Simulation summary

[hybrid DFT (HSE06)] ZrCuNaS3 [Cmcm, #63], Zr on the Cu site (remark: further charges may be stable): transition level above valence band (+3/+2) = 1.00 eV, transition level below conduction band (+3/+2) = 0.41 eV, transition level above valence band (+2/+1) = 1.18 eV, transition level below conduction band (+2/+1) = 0.23 eV
[hybrid DFT (HSE06)] NASICON-type NaHf2As3O12, Hf on the Na site: transition level above valence band (+3/+1) = 2.72 eV, transition level below conduction band (+3/+1) = 3.48 eV, transition level above valence band (+1/-1) = 3.86 eV, transition level below conduction band (+1/-1) = 2.34 eV